Simulation summary

| compound | symmetry | method | minimum first-shell distance around Lu [angstrom] | distance from lutetium to the furthest atom in its first coordination sphere [angstrom] |
|---|---|---|---|---|
| monoclinic Lu2OS2 | P21/c, #14 | r2SCAN | 2.203 | 2.244 |
| monoclinic Lu2Mo2C3 | C2/m, #12 | r2SCAN | 2.347 | 2.525 |